compound	symmetry	case	experimental value	functional	remark	result
TiNbB₂(010)	Amm2	9.8 Å film	-	DFT (PBEsol)	-	DOS near E_F (about ±0.2 eV) 0.635 states/eV per atom
WGeSi	Fmm2	neutral Ge antisite on the Si site (next to 3 Ge, 2 Si and 5 W), 27-atom cell	-	DFT-LDA	-	DOS near E_F (about ±0.4 eV) 0.220 states/eV per atom
GaAlSb2	Cm	-	-	DFT (PBE)	-	DOS near E_F (about ±0.2 eV) 0.418 states/eV per atom
TiTaNbC₃(110)	I4mm	8.8 Å film	-	DFT (PBE)	-	work function 3.78 eV
FeTeS	Pmn21	-	-	SevenNet-l3i5 (machine-learned potential)	-	transverse wave speed c_T in a polycrystalline solid 2.669 km/s; Debye temperature from elastic wave velocities 347.0 K
zircon (ZrSiO₄)	-	(110) face, 9.3 Å film	-	HSE06@PBE	-	CBM depth below vacuum 2.60 eV
In	-	(101̄1) slab, about 12 Å thick, with Sn for the outermost In	-	PW91	-	DOS near E_F (about ±0.2 eV) 0.470 states/eV per atom
Al₂AsSb	P4̄m2	neutral vacancy on the Al sublattice (next to 4 As), 32-atom cell, from the pure elements	-	SCAN	doubtful: it includes the strain energy of another functional's geometry	defect formation energy 3.98 eV
WN(101̄0)	P6₃mc	7.5 Å film	WN (phase not stated): work function 5 eV (capacitor top electrode material)	r²SCAN+SOC	-	work function 4.36 eV
SC16 GaAs	Pa-3	(110) surface, 12.2 Å film	GaAs (phase not stated): band gap 1.5 eV (single crystal, (110) face, n-type, tunneling gap at clean surface region, scanning tunneling spectroscopy)	WC	-	theoretical band-gap energy 0.27 eV
Pb₄CdTe₅	I4/m	-	-	DFT (PBEsol)	-	formation energy -0.34 eV atom⁻¹
Li₂GeO₃	Cmc2₁	N at the O position (4-fold site), 1 in 18	-	DFT (PBE)	-	total spin magnetic moment of the cell 1 μ_B; maximum site-projected spin moment 0.552 μ_B